First-principles data

Crystal  Symmetry  Method  Result
Pt2InSn  Pmmn  r2SCAN  theoretical band gap 0.00 eV
MgZr3As4  Cmmm  r2SCAN  states at the Fermi level 0.40 per eV per atom
ZrNb3Al2C2  P3m1  r2SCAN  shear modulus 116 GPa; Young's modulus 283 GPa; Poisson ratio 0.22; density 6.13 g/cm³; hydrostatic bulk modulus 171 GPa; universal anisotropy index 0.09
Ba3AlP3  P21/c  r2SCAN+rVV10  energy above hull 0.0 meV/atom; cohesive energy 4.26 eV/atom; density 4.16 g/cm³